Calculated properties

Formula	System	Method	Remark	Separation between the In under attack and the departing O [Å]	In–Cl distance (attacked atom to the molecule's Cl) [Å]	Separation between the incoming molecule's Cl and the transferred H [Å]	Internuclear distance r from the migrating H to the leaving-group O [Å]
amorphous InGaZnO4	reaction In-O + HCl → In-Cl + H-O of one molecule with one In-O bond, at one 2.2 Å bond picked as typical, with the attacked In bonded to 5 O, and the leaving O to 2 Zn and 2 In at angles of 103°, 104° and 105° to the bond, in the product	r2SCAN+rVV10	a learned potential made the glass; other bonds change too; the molecule falls apart with no barrier	3.74	2.64	3.05	0.98